DFT results

CdCu2GeTe4 (I-42m, no. 121), point defect Mn_Cd, 1/5 substitution
functional: DFT-LDA
remark: doubtful: the moment doesn't fit the electron count, so bands are partly filled on this k-mesh
net μ_spin per cell: 4.739 μB
maximum spin magnetic moment on a single atom: 4.476 μB

chalcopyrite ZnSiP2 (I-42d, no. 122), point defect Rh_Si, 1/8 substitution
functional: AM05
remark: doubtful: the moment doesn't fit the electron count, so bands are partly filled on this k-mesh
net μ_spin per cell: 0.767 μB
maximum spin magnetic moment on a single atom: 0.272 μB

Ta2CuO6 (Imm2, no. 44), point defect Ag_Cu, 1/4 substitution
functional: HSE
remark: doubtful: a missing or small moment may come from starting with too little spin, or none
net μ_spin per cell: 2 μB

Al2Pu (Fd-3m, no. 227), point defect V_Al[0], cell size N_atoms = 24
functional: PBEsol+SOC
remark: doubtful
net μ_spin per cell: 0.015 μB
maximum spin magnetic moment on a single atom: 4.331 μB
magnitude of the largest atomic orbital magnetic moment: 2.285 μB